Simulation summary

* monoclinic FeB2O4 in No. 5, double counting: following, kelvin: 600: PBEsol+DMFT at 600 K, paramagnetic maximum single-axis long-lived local moment of the paramagnetic phase from DMFT 3.9 μ_B, largest DMFT instantaneous local moment m_inst along the spin quantisation axis 3.89 μ_B
* Na3Rh8B8 in C222, no spin: r²SCAN atomic volume 14.6 Å^3/atom
* hexagonal AuMgGd in No. 189: r2SCAN+rVV10 D_calc 9.20 g/cm^3, energy relative to competing phases -49 meV per atom, cohesive energy 3.98 eV atom⁻¹, DOS at the Fermi level 0.70 per eV per atom
* W3O4Cl8 in P1: r²SCAN magnetic moment 0.00 Bohr magnetons per atom